Simulation summary

With HSE06 hybrid DFT, we obtain for rhombohedral Mg2Pb3S4Se(11-20) surface (R-3m, #166) (slab thickness = 6.0 Å) a mean distance to the nearest neighbour of 2.591 Å, a distance between the film's outermost nuclei of 4.851 Å and a shortest distance between two atoms of 2.384 Å.

Calculations on rhombohedral HfSnS2(11-20) surface (R-3m, #166) (slab thickness = 13.9 Å) with r2SCAN meta-GGA yield a mean distance to the nearest neighbour of 2.592 Å, a distance between the film's outermost nuclei of 12.76 Å and a shortest distance between two atoms of 2.401 Å.

Calculations on rhombohedral Ga2Al2NP3(11-20) surface (R3m, #160) (slab thickness = 3.7 Å) with r2SCAN meta-GGA yield a mean distance to the nearest neighbour of 2.103 Å, a distance between the film's outermost nuclei of 2.574 Å and a shortest distance between two atoms of 1.814 Å.

Calculations on a thin (10-10)-oriented layer of CoPt2O6 (ca. 13 Å thick, in the ordered crystal's own setting, outermost O sites occupied by Se) with DFT (PBEsol) yield a mean distance to the nearest neighbour of 2.003 Å, a height between the outermost atoms of 15.24 Å and a distance from a replaced site to the nearest atom of the rest of the film of 2.373 Å.

With r2SCAN meta-GGA, we obtain for tetragonal NbRu3Ge2(110) surface (P4/mmm, #123) (slab thickness = 8.5 Å) a mean distance to the nearest neighbour of 2.579 Å, a distance between the film's outermost nuclei of 6.780 Å and a shortest distance between two atoms of 2.498 Å.

Calculations on the (11-20) surface of CaAl2Si2-type BaMg2As2 (P-3m1) (6.7 Å film) with HSE06 hybrid DFT yield a mean distance to the nearest neighbour of 2.760 Å, a distance between the film's outermost nuclei of 4.620 Å and a shortest distance between two atoms of 2.603 Å.

With HSE06 hybrid DFT, we obtain for monoclinic LaY2ScO6(010) surface (Cm, #8) (slab thickness = 5.6 Å) a mean distance to the nearest neighbour of 2.124 Å, a distance between the film's outermost nuclei of 4.259 Å and a shortest distance between two atoms of 1.930 Å.

Calculations on an isolated sheet of α-tin monoselenide (Pnma, #62) (2L) with r2SCAN+rVV10 yield a mean distance to the nearest neighbour of 2.723 Å, a height between the outermost atoms of 8.739 Å and a mean spacing of the layers of 5.774 Å.

With r2SCAN meta-GGA, we obtain for the (11-20) surface of RhCo3Pt (R3m) (7.8 Å film) a mean distance to the nearest neighbour of 2.413 Å, a distance between the film's outermost nuclei of 6.798 Å and a shortest distance between two atoms of 2.284 Å.

Calculations on orthorhombic GeSi3C3Sn(010) surface (Amm2, #38) (slab thickness = 10.3 Å) with r2SCAN meta-GGA yield a mean distance to the nearest neighbour of 1.976 Å, a distance between the film's outermost nuclei of 9.820 Å and a shortest distance between two atoms of 1.837 Å.

With r2SCAN meta-GGA, we obtain for hexagonal BaPd2Ga(10-10) surface (P63/mmc, #194) (slab thickness = 3.8 Å) a mean distance to the nearest neighbour of 2.637 Å, a distance between the film's outermost nuclei of 3.598 Å and a shortest distance between two atoms of 2.587 Å.

Calculations on tetragonal Ta3WMo2(110) surface (P4/mmm, #123) (slab thickness = 6.8 Å) with r2SCAN meta-GGA yield a mean distance to the nearest neighbour of 2.753 Å, a distance between the film's outermost nuclei of 4.511 Å and a shortest distance between two atoms of 2.736 Å.

Calculations on tetragonal Rh4InSn6(001) surface (I-42m, #121) (slab thickness = 9.7 Å) with r2SCAN meta-GGA yield a mean distance to the nearest neighbour of 2.600 Å, a distance between the film's outermost nuclei of 8.707 Å and a shortest distance between two atoms of 2.523 Å.

With DFT (PBEsol), we obtain for tetragonal CrTaC2(110) surface (P4/mmm, #123) (slab thickness = 10.8 Å) (remark: doubtful) a mean distance to the nearest neighbour of 2.073 Å, a distance between the film's outermost nuclei of 8.675 Å and a shortest distance between two atoms of 1.919 Å.

Calculations on the (100) surface of Sr2Ca2Mg (I4/mmm) (6.2 Å film) with DFT (PBEsol) yield a mean distance to the nearest neighbour of 3.649 Å, a distance between the film's outermost nuclei of 4.168 Å and a shortest distance between two atoms of 3.559 Å.

Calculations on rhombohedral Mg4RhPd2Au(11-20) surface (R-3m, #166) (slab thickness = 4.5 Å) with r2SCAN meta-GGA yield a mean distance to the nearest neighbour of 2.677 Å, a distance between the film's outermost nuclei of 2.645 Å and a shortest distance between two atoms of 2.613 Å.

Calculations on the (100) surface of Rh4Ni3Ge (I4/mmm) (7.6 Å film) with DFT (PBEsol) yield a mean distance to the nearest neighbour of 2.478 Å, a distance between the film's outermost nuclei of 5.934 Å and a shortest distance between two atoms of 2.429 Å.

With DFT (PBEsol), we obtain for a thin (001)-oriented layer of Ni4Au2Si7 (thickness ≈ 8 Å, Co substituted for the outermost Ni) a mean distance to the nearest neighbour of 2.292 Å, a height between the outermost atoms of 6.002 Å and a distance from a replaced site to the nearest atom of the rest of the film of 2.220 Å.

Calculations on the (100) surface of Sc4Ga2O (I4/mmm) (6.3 Å film) with r2SCAN meta-GGA yield a mean distance to the nearest neighbour of 2.415 Å, a distance between the film's outermost nuclei of 4.518 Å and a shortest distance between two atoms of 2.102 Å.

Calculations on the (100) surface of BeZn4Se3Te2 (Imm2) (8.1 Å film) with HSE06 hybrid DFT yield a mean distance to the nearest neighbour of 2.411 Å, a distance between the film's outermost nuclei of 6.859 Å and a shortest distance between two atoms of 2.162 Å.

With r2SCAN meta-GGA, we obtain for monoclinic V3Co7(100) surface (C2/m, #12) (slab thickness = 12.4 Å) (remark: doubtful) a mean distance to the nearest neighbour of 2.400 Å, a distance between the film's outermost nuclei of 11.14 Å and a shortest distance between two atoms of 2.373 Å.

With HSE06 hybrid DFT, we obtain for monoclinic SrCuInSe3(010) surface (P21/m, #11) (slab thickness = 8.1 Å) a mean distance to the nearest neighbour of 2.566 Å, a distance between the film's outermost nuclei of 8.318 Å and a shortest distance between two atoms of 2.357 Å.

Calculations on tetragonal SrFeB(100) surface (P4/nmm, #129) (slab thickness = 3.7 Å) with DFT (PBEsol) yield a mean distance to the nearest neighbour of 2.185 Å, a distance between the film's outermost nuclei of 1.770 Å and a shortest distance between two atoms of 1.862 Å.

Calculations on tetragonal Zr4CoGa(101) surface (P4/mcc, #124) (slab thickness = 8.3 Å) with r2SCAN meta-GGA yield a mean distance to the nearest neighbour of 2.607 Å, a distance between the film's outermost nuclei of 6.848 Å and a shortest distance between two atoms of 2.459 Å.

Calculations on trigonal Fe2CoNi3(11-20) surface (P-3m1, #164) (slab thickness = 3.7 Å) with DFT (PBEsol) yield a mean distance to the nearest neighbour of 2.336 Å, a distance between the film's outermost nuclei of 2.352 Å and a shortest distance between two atoms of 2.210 Å.

Calculations on tetragonal WCu4Al3(110) surface (P4/mmm, #123) (slab thickness = 3.9 Å) with r2SCAN meta-GGA yield a mean distance to the nearest neighbour of 2.485 Å, a distance between the film's outermost nuclei of 2.405 Å and a shortest distance between two atoms of 2.447 Å.

Calculations on tetragonal BaLaFeO4(100) surface (I4mm, #107) (slab thickness = 7.5 Å) with r2SCAN meta-GGA yield a mean distance to the nearest neighbour of 2.117 Å, a distance between the film's outermost nuclei of 6.336 Å and a shortest distance between two atoms of 1.876 Å.

Calculations on rhombohedral SrAu6Ge(11-20) surface (R-3m, #166) (slab thickness = 13.7 Å) with r2SCAN meta-GGA yield a mean distance to the nearest neighbour of 2.634 Å, a distance between the film's outermost nuclei of 12.65 Å and a shortest distance between two atoms of 2.448 Å.

With r2SCAN meta-GGA, we obtain for trigonal PtPd2Te3Se3(11-20) surface (P3m1, #156) (slab thickness = 7.8 Å) a mean distance to the nearest neighbour of 2.545 Å, a distance between the film's outermost nuclei of 6.577 Å and a shortest distance between two atoms of 2.423 Å.

With r2SCAN meta-GGA, we obtain for tetragonal Fe2Pt3Ni(110) surface (P4/mmm, #123) (slab thickness = 5.7 Å) a mean distance to the nearest neighbour of 2.605 Å, a distance between the film's outermost nuclei of 3.808 Å and a shortest distance between two atoms of 2.558 Å.

Calculations on monoclinic ordered Ba0.5Sr1.5Zn(110) surface (C2/m, #12) (slab thickness = 4.3 Å) with r2SCAN meta-GGA yield a mean distance to the nearest neighbour of 2.969 Å, a distance between the film's outermost nuclei of 3.317 Å and a shortest distance between two atoms of 2.455 Å.

With DFT (PBEsol), we obtain for tetragonal Co3Cu(110) surface (P4/mmm, #123) (slab thickness = 5.2 Å) a mean distance to the nearest neighbour of 2.403 Å, a distance between the film's outermost nuclei of 3.500 Å and a shortest distance between two atoms of 2.379 Å.